Calculated properties

orthorhombic Si2N2O (space group Cmc21), fluorine at the oxygen position neighboring fluorine at the oxygen position, charge state 0, C1 symmetry | HSE06 at r²SCAN's lattice | mean distance from F to 2 Si neighbours (for the defect's F with the longer distance to its nearest Si) 1.791 Å | bond length F-Si (the shortest at the defect) 1.738 Å
amorphous TiO2 with 4.1 OH per nm², reaction Ru(tmm)(CO)3 → Ru(tmm)(CO)2* + CO (Ru(tmm)(CO)3 = tricarbonyl(trimethylenemethane)ruthenium) at a full inhibitor layer of ethanol (bound by EtOH + OH* → C2H5O* + H2O; 4.1 per nm²), less one molecule per cell,, 1.46 nm² cell | r²SCAN+rVV10 (remark: an unconfirmed saddle; one patch of a glass that a learned potential made) | Bader charge of the reacting O atom at the transition state -1.10 e | Bader charge of the reacting Ru atom at the transition state 0.86 e | Bader charge of the reacting C atom at the transition state 1.21 e
hexagonal SiC (space group P63mc), Si interstitial at the Si-core 90° basal Shockley partial dislocation, 4H polytype, Burgers vector 1/3⟨1-100⟩, line along ⟨11-20⟩, glide plane (0001), core structure: glide set, with the double-period reconstruction, one defect per 12.3 Å of line | r2SCAN meta-GGA (remark: not checked against measurements) | transition level above the bulk valence band (+2/+1, at the core) 0.92 eV | transition level above the bulk valence band (+1/0, at the core) 1.63 eV | transition level above the bulk valence band (0/-1, at the core) 2.15 eV | transition level above the bulk valence band (+3/+2, in the bulk) 0.53 eV | transition level above the bulk valence band (+2/0, in the bulk) 1.80 eV
non-crystalline In–Ga–Zn oxide with [In]:[Ga]:[Zn] = 5:1:3, O atom (bonded to 3 In and 1 Ga; 3.47 Å from the defect) at interstitial H (charge +1; as a hydroxyl; nearest metals Zn at 2.3 Å, In at 2.6 Å, In at 2.7 Å, In at 2.8 Å and In at 2.9 Å) | r2SCAN meta-GGA (remark: not checked against measurements; a learned potential made the glass; without the cell's charged background, about 0.2 eV higher per unit of positive charge; with the core hole its sign may differ) | initial-state O 1s binding-energy shift (relative to its element's mean in the defect-free film) -0.30 eV | initial-state O 1s binding-energy shift (relative to the same atom without the defect) 0.01 eV
wurtzite AlN co-doped with Mg (25% of cation sites) and Si (25% of cation sites), zero stress, one Al24Mg12Si12N48 special quasirandom structure (SQS) | r²SCAN+rVV10 | longitudinal sound speed along c at open circuit 10.63 km/s
the reaction Ir(CH3CH(CH2)CH3)(CO)3* + H* → Ir(CO)3* + CH3CH(CH3)CH3* on Al/Ir-terminated IrAl(110) | harmonic transition-state theory on r²SCAN+rVV10//rev-vdW-DF2 (remark: the same calculation in rev-vdW-DF2 missed its lab check on barriers) | log10 of the forward rate constant in s⁻¹ (200 °C, per site at unit coverages) -0.8 | log10 of the forward rate constant in s⁻¹ (300 °C, per site at unit coverages) 1.6 | log10 of the forward rate constant in s⁻¹ (400 °C, per site at unit coverages) 3.3 | log10 of the backward rate constant in s⁻¹ (300 °C, per site at unit coverages) 1.2
a-In-Zn-O (In:Zn = 1:2) containing an O_i defect, at a site where it rests at charge 0 as a peroxide ion, with O bonded to Zn at 1.95 Å, Zn at 2.30 Å, In at 2.31 Å, and O bonded to Zn at 1.93 Å, Zn at 2.11 Å, Zn at 2.41 Å, Fermi level at the conduction band minimum, against ½O2 | HSE06 hybrid DFT (remark: a learned potential made the glass; not checked against measurements, and a related check on crystals missed; a single hole may be bound too weakly; one site in one model) | formation energy (charge -1) 0.22 eV
the gas-phase dissociative electron attachment e⁻ + BCl2(OH) → BCl2⁻ + OH | ωB97M-V//ωB97X-D3(BJ) (remark: not checked against measurements) | thermochemical threshold energy at 0 K 4.94 eV
antipolar orthorhombic (Pbca) Hf0.5Zr0.5O2 with Gd on 6.25% of the cation sites and compensating vacancies on 1.56% of the O sites, clamped to the polar phase's (111) plane at -2% biaxial strain, in its own lowest orientation, one quasi-random Hf15Zr15Gd2O63 cell | r²SCAN+rVV10 (remark: not checked against measurements) | shortest edge of the pseudocubic cell 4.996 Å | middle edge of the pseudocubic cell 5.059 Å | longest edge of the pseudocubic cell 5.221 Å
reaction Pt(acac)* → Pt(CH3C(O)CHC(CH2)O)* + H* on Pt(111), acac: acetylacetonate | rev-vdW-DF2 | C-H distance in the transition state (breaking bond) 1.45 Å | magnitude of the transition state's imaginary frequency (rigid slab) 859 cm-1 | net Bader charge on the adsorbate in the transition state 0.23 e | zero-point correction to the forward barrier -0.18 eV
non-crystalline In–Ga–Zn oxide with [In]:[Ga]:[Zn] = 1:1:4, O atom (neighbours Ga at 1.87 Å (which has 5 O), Zn at 2.00 Å (4 O), Zn at 2.04 Å (5 O), In at 2.32 Å (6 O)), melt-quench model no. 1, without defects, 1 eV smearing, energy calibration from the experimental ZnO peak position | r²SCAN with half a core hole (remark: not checked against measurements; a learned potential made the glass) | peak cross-section of the O K-edge absorption (1st of 3 peaks) 0.78 Mb | peak cross-section of the O K-edge absorption (2nd of 3 peaks) 1.09 Mb | peak cross-section of the O K-edge absorption (3rd of 3 peaks) 0.98 Mb
sapphire (Al2O3), zirconium at the aluminum position, charge 0, spin 1/2, about C1 symmetry, nucleus: Al with 6 O at 1.84 to 1.97 Å, 3.57 Å from the atom with the most spin | HSE06 hybrid DFT (remark: the isotropic part lacks core polarization) | isotropic ²⁷Al hyperfine coupling a 4.67 MHz | axial ²⁷Al hyperfine coupling b (A∥ = a + 2b) 0.57 MHz